Computed values

r²SCAN+U run on La2W3O12 in C2/c, monoclinic finished: formation energy = -2.81 eV/atom [experiment: formation enthalpy = -4540 kJ/mol]
r²SCAN run on SrDy2O4 in Pnma, orthorhombic (remark: 4f moments left out) finished: magnetic moment = 0.00 μB/atom
r²SCAN run on NaBiS2 in C2/c, monoclinic finished: bulk modulus = 26 GPa
GGA-PBEsol run on Co3Ni4Zn in I4/mmm, tetragonal finished: phonon-limited resistivity at 300 K along the best direction = 3.96 μΩ cm, mean spin polarisation of a current that phonons alone scatter = 87 %, size of the mean spin polarisation of a current that phonons alone scatter = 87 %, largest spin polarisation along any direction of a current that phonons alone scatter = 87 %
r²SCAN run on ZnGa4ON4 in R3m, temperature: 300, grain: 20 finished: lattice thermal conductivity in its best direction at 300 K by the Boltzmann equation in r2SCAN = 74.01 W/(m K), mean lattice thermal conductivity with one isotope of each element at 300 K by the Boltzmann equation in r2SCAN = 72.17 W/(m K), share of the heat-carrying phonons' scattering that is by four-phonon collisions at 300 K by the Boltzmann equation in r2SCAN = 6.0 %, free path beyond which half of the heat is carried at 300 K by the Boltzmann equation in r2SCAN = 124.7 nm, lattice thermal conductivity along a at 300 K by the Boltzmann equation in r2SCAN = 74.01 W/(m K), lattice thermal conductivity along b at 300 K by the Boltzmann equation in r2SCAN = 74.01 W/(m K)
r²SCAN run on Nb5TcNi2B6 in Cm, monoclinic, (20-3) slab, spin-paired calculation finished: surface energy = 3.17 J/m2
r²SCAN run on Ti2PoO6 in Pbcn, (310) surface finished: surface energy = 0.79 J/m2
r²SCAN+rVV10 run on Cs3TaTe2S2 in Pnma, orthorhombic finished: volume = 40.7 Å³/atom
r²SCAN run on Hg3V2O6 in P2_1/c, monoclinic finished: formation energy = -1.71 eV/atom
r²SCANh run on Y2O2Te in I4/mmm, tetragonal finished: computed band gap = 1.89 eV
Boltzmann equation in the hybrid HSE06 run on AgCdGaTe3 in Cm, monoclinic, temperature: 300 finished: mean lattice thermal conductivity at 300 K by the Boltzmann equation in HSE06 = 2.25 W/(m K), lattice thermal conductivity in its worst direction at 300 K by the Boltzmann equation in HSE06 = 2.10 W/(m K), ratio of the best direction's lattice thermal conductivity to the worst's at 300 K by the Boltzmann equation in HSE06 = 1.15, mean width of the phonons, as a share of their frequency, at 300 K by the Boltzmann equation in HSE06 = 2.91 %, share of the lattice thermal conductivity that is tunnelling between modes at 300 K by the Boltzmann equation in HSE06 = 2.79 %
r²SCAN run on CdSb2O4 in P4_2/mbc, tetragonal, temperature: 300 finished: lattice thermal conductivity in its best direction at 300 K by the Boltzmann equation in r2SCAN = 2.65 W/(m K), mean lattice thermal conductivity with one isotope of each element at 300 K by the Boltzmann equation in r2SCAN = 2.04 W/(m K), share of the heat-carrying phonons' scattering that is by four-phonon collisions at 300 K by the Boltzmann equation in r2SCAN = 25.9 %, free path beyond which half of the heat is carried at 300 K by the Boltzmann equation in r2SCAN = 9.6 nm, lattice thermal conductivity along a at 300 K by the Boltzmann equation in r2SCAN = 1.71 W/(m K), lattice thermal conductivity along b at 300 K by the Boltzmann equation in r2SCAN = 1.71 W/(m K)